At the B3LYP-D4/C-PCM with no outer waters level, the aqueous species Ru(CN)(H2O)5²⁺ (octahedral, doublet, ligand bound by 1 C; ligand, in any protonation state: cyanide) shows a bond length from Ru to the ligand's C of 1.971 Å, a shortest bond length from Ru to water of 2.031 Å and a longest bond length from Ru to water of 2.182 Å.